Computed values

## CaVP2Se6 (space group P-1)
r2SCAN+rVV10 results
net moment: 0.00 μB/atom

## Ba3NiO4 (space group R3c)
r2SCAN+U results
remark: the magnetic order is undecided
net moment: 0.25 μB/atom